Simulation summary

crystal & space group & system & functional & calculated band gap [eV] \\
\hline
Au2CdI4 & P-42m, No. 111 & on the lattice of Ag2CdI4 & rSCAN & 1.21 \\